Crystal & Space group & Functional & Theoretical direct band gap [eV] \\
\hline
ScGa4Al3N8 & Pm & PBE0 & 4.714 \\